Simulation summary

ordered Lu$_2$Sn$_{0.5}$Ge$_{1.5}$O$_7$ (R-3m); DFT-r2SCAN; formation energy: -2.86 eV per atom
Nb$_3$TeCl$_7$ (P-3m1), atomically thin sheet, layer number N = 1; r2SCAN+D3(BJ); mean distance to the nearest neighbour: 2.501 Å; height between the outermost atoms: 3.710 Å; lattice constant a: 6.900 Å
MgCd4Te5 (R3m), Sb substituting for Te (site 4 of 5), 1 in 20; DFT-HSE06 (remark: doubtful); calculated widest gap near the Fermi level: 1.403 eV
Sc$_6$Te$_3$SeS$_2$ (C2/m), neutral vacancy on the Te sublattice (site 1 of 2), simulation box of 36 atoms; DFT-HSE06; density of states within about 0.4 eV of the Fermi level: 0.381 states/eV per atom
CoCrS$_2$Br$_2$ (P2$_1$/m), atomically thin sheet, layer number N = 1; HSE03; largest spin moment on one atom: 3.093 μB
U$_2$SbN$_2$(101) (I4/mmm), 10.9 Å thin film; PBEsol+SOC; surface energy: 1.46 J/m²
Cs$_2$NaMnH$_6$ (P-3m1), neutral vacancy on the H sublattice, simulation box of 30 atoms; N12-SX (remark: doubtful); calculated widest gap near the Fermi level: 1.121 eV
MgZr3Co2 (P4/mmm), (101) surface, 11.8 Å film; DFT-PBEsol; net magnetic moment: 0.16 μB per atom